r2SCAN with HSE06 band edges run on MoTeO6 (R-3, no. 148), interstitial O finished: (0/+) charge transition level above the VBM = 2.12 eV, (0/+) charge transition level below the CBM = 0.75 eV
r2SCAN+rVV10 run on Mg2SnSiAs4 (I-4), (101) surface, ending in Mg over As and Sn and, on the other side, ending in As over Mg finished: mean surface energy γ = 1.03 J/m², directionally averaged mean tensile surface stress f = 1.8 N/m
r²SCAN run on Ba4PtTi2O10 (0 1 0) surface (Cmce, no. 64), BaO-terminated, with Ti beneath, from the bulk band edges finished: ionization potential (IP) = 3.31 eV
r2SCAN+rVV10 run on VSbO2F6 (P-1, no. 2) finished: energy above the convex hull = 0.0 meV atom⁻¹, cohesion energy = 4.43 eV atom⁻¹, ρ = 4.13 g/cm3, energy of formation including the spin-orbit interaction = -2.550 eV atom⁻¹
HSE run on Ba4WN4Cl2 (P21/m), (101) surface, ending in Cl (out of BaCl) over half a plane of Ba, Ba (out of BaCl) and BaN2Cl, from the bulk band edges finished: electron affinity (EA) = 0.63 eV
r²SCAN run on Ba2H3I (P-3m1), (10-11) surface, ending in half a plane of H over H and Ba2I finished: average surface stress (fxx + fyy)/2 (positive in tension) = 0.1 N/m
HSE run on 4H-silicon carbide, P atom occupying a Si lattice site paired with a missing C atom finished: (2+/3+) charge transition level above the VBM = 0.59 eV, (2+/3+) charge transition level below the CBM = 2.55 eV, (+/2+) charge transition level above the VBM = 0.90 eV, (+/2+) charge transition level below the CBM = 2.24 eV, (0/+) charge transition level above the VBM = 2.10 eV, (0/+) charge transition level below the CBM = 1.04 eV
r2SCAN with HSE06 band edges run on sapphire (aluminum oxide), interstitial O (remark: further charges may be stable) finished: number of unpaired spins in charge state +1 = 1, number of unpaired spins in charge state 0 = 0.00, number of unpaired spins in charge state -2 = 0.00
r²SCAN run on Sr3MnN3 (10-10) surface (P6_3/m, no. 176), Sr-terminated, with N and Sr beneath finished: outward displacement of the outermost Sr atoms relative to the slab centre = -0.03 Å
r²SCAN run on Ca2Rh3O8 (1 1 0) surface (C2/m, no. 12), O-terminated, with O and Ca beneath finished: local magnetic moment of the topmost Rh atoms = 0.39 μ_B
r²SCAN run on Pt2Sn3 (P6_3/mmc, no. 194), single indium impurity atom (remark: it replaces Sn; with a chemical potential of -0.13 eV for the replaced atom) finished: solution energy relative to the elemental solute = -0.44 eV
r2SCAN+rVV10 with HSE06 band edges run on ordered In0.5Al0.5Sb (P-4m2, no. 115), Mg atom occupying an In lattice site, growth conditions giving the lowest defect formation energy finished: formation energy for EF in the middle of the band gap = 0.13 eV
HSE run on MgCoBO4 (Pnma), Al on Mg's site finished: (0/+) charge transition level above the VBM = 3.21 eV, (0/+) charge transition level below the CBM = 1.19 eV
HSE run on orthorhombic disilicon dinitride oxide, Au hopping between interstitial positions, charge state -1 finished: [0 0 1] migration barrier = 0.57 eV
DD-RSH-CAM run on La3BO3N2 (Pnma), B vacancy finished: (2+/3+) charge transition level above the VBM = 1.28 eV, (2+/3+) charge transition level below the CBM = 1.40 eV, (+/2+) charge transition level above the VBM = 1.73 eV, (+/2+) charge transition level below the CBM = 0.96 eV, (0/+) charge transition level above the VBM = 1.88 eV, (0/+) charge transition level below the CBM = 0.81 eV
r2SCAN+U run on ZnGa2VO6 (C2/c), (11-1) surface, ending in ZnO over Ga, from the bulk band edges finished: ionization potential (IP) = 6.35 eV